DFT results

bulk PdCl₂ crystal (space group Pnnm), etch reaction PdCl2(s) + NH3(g) → PdCl2(NH3)(g) by RPBE//r2SCAN+rVV10 (remark: only r2SCAN+rVV10 has a lab check's verdict) => overall energy of reaction per atom etched 0.18 eV
MgF₂(110) slab, reaction Mg* + 2 F* + 2 Ga(NMe2)3(g) → Mg vacancy + Mg(NMe2)2(g) + 2 GaF(NMe2)2(g) at a top Mg atom (originally bonded to 5 F), 1.58 nm² supercell by ωB97M-V//r2SCAN+rVV10 (remark: r2SCAN+rVV10 missed its lab check on which materials etch) => overall energy of reaction per atom etched 7.44 eV
bulk LaF3 (space group P-3c1), etch reaction LaF3(s) + 3 CH3OH(g) → La(OCH3)3(g) + 3 HF(g) by RPBE//r2SCAN+rVV10 (remark: only r2SCAN+rVV10 has a lab check's verdict) => overall energy of reaction per atom etched 4.43 eV
bulk LiF crystal (space group Fm-3m), etch reaction LiF(s) + NH3(g) → LiF(NH3)(g) by HSE06-D3(BJ)//r2SCAN+rVV10 (remark: only r2SCAN+rVV10 has a lab check's verdict) => overall energy of reaction per atom etched 2.22 eV
bulk AlF₃ crystal (space group R-3c), etch reaction AlF3(s) + 2 HCOOH(g) → AlF(HCOO)2(g) + 2 HF(g) by r2SCAN+rVV10 => overall energy of reaction per atom etched 3.20 eV
amorphous HfF₄, reaction Hf* + 4 F* + 4 HCl(g) → Hf vacancy + HfCl4(g) + 4 HF(g) at a top Hf atom (originally bonded to 6 F), 1.39 nm² supercell by RPBE//r2SCAN+rVV10 (remark: r2SCAN+rVV10 missed its lab check on which materials etch; one site of one small amorphous model) => overall energy of reaction per atom etched 1.61 eV
bulk CuCl₂ crystal (space group C2/m), etch reaction CuCl2(s) + TMEDA(g) → CuCl2(TMEDA)(g) (TMEDA = tetramethylethylenediamine) by rev-vdW-DF2//r2SCAN+rVV10 (remark: only r2SCAN+rVV10 has a lab check's verdict) => overall energy of reaction per atom etched -0.09 eV
six-coordinated surface site of ScF₃(100), reaction Sc* + 3 F* + Hacac(g) → Sc vacancy + ScF2(acac)(g) + HF(g) at a top Sc atom (originally bonded to 6 F), 1.62 nm² supercell by r2SCAN+rVV10 (remark: this method missed its lab check on which materials etch; includes a rearrangement of the surface; the vacancy's form may be peculiar to r2SCAN+rVV10) => overall energy of reaction per atom etched 3.66 eV
(010) surface of fluorinated β-Ga₂O₃, 11.6 F atoms/nm², reaction Ga* + 3 F* + 2 CO(g) → Ga vacancy + GaF3(CO)2(g) at a top Ga atom (originally bonded to 3 F and 2 O), 1.37 nm² supercell by rev-vdW-DF2//r2SCAN+rVV10 (remark: not checked against measurements; the surface is metastable, as it has a lower form) => overall energy of reaction per atom etched 3.19 eV
fluorinated α-Al2O3(0001), with 15.3 F per nm², reaction Al* + 3 F* + THF(g) → Al vacancy + AlF3(THF)(g) at a top Al atom (originally bonded to 3 O and 3 F), 1.37 nm² cell by r2SCAN+rVV10 (remark: not checked against measurements) => overall energy of reaction per atom etched 3.05 eV
bulk Cu (space group Fm-3m), etch reaction Cu(s) + HCl(g) + 2 PMe3(g) → CuCl(PMe3)2(g) + 0.5 H2(g) by RPBE//r2SCAN+rVV10 (remark: only r2SCAN+rVV10 has a lab check's verdict) => overall energy of reaction per atom etched -0.93 eV
clean Cu₂O(111), reaction Cu* + CH3COOH(g) → Cu vacancy holding 1 H + Cu(CH3COO)(g) at a top Cu atom (originally bonded to 1 O), 1.24 nm² supercell by HSE06-D3(BJ)//r2SCAN+rVV10 (remark: r2SCAN+rVV10 missed its lab check on which materials etch; its electronic state is in doubt) => overall energy of reaction per atom etched 3.08 eV
bulk LaCl₃ crystal (space group P63/m), etch reaction LaCl3(s) + NH3(g) → LaCl3(NH3)(g) by HSE06-D3(BJ)//r2SCAN+rVV10 (remark: only r2SCAN+rVV10 has a lab check's verdict) => overall energy of reaction per atom etched 2.39 eV
clean MgO(100), reaction Mg* + 2 HCl(g) + 2 PMe3(g) → Mg vacancy holding 2 H + MgCl2(PMe3)2(g) at a top Mg atom (originally bonded to 5 O), 1.41 nm² supercell by RPBE//r2SCAN+rVV10 (remark: not checked against measurements) => overall energy of reaction per atom etched -0.68 eV
NiCl₂(10-14) slab, reaction Ni* + 2 Cl* + DME(g) → Ni vacancy + NiCl2(DME)(g) (DME = 1,2-dimethoxyethane) at a top Ni atom (originally bonded to 5 Cl), 1.44 nm² supercell by r2SCAN+rVV10 (remark: not checked against measurements) => overall energy of reaction per atom etched 1.95 eV
bulk InF₃ crystal (space group R-3c), etch reaction InF3(s) + 2 CH4(g) → InF(CH3)2(g) + 2 HF(g) by RPBE//r2SCAN+rVV10 (remark: only r2SCAN+rVV10 has a lab check's verdict) => overall energy of reaction per atom etched 3.25 eV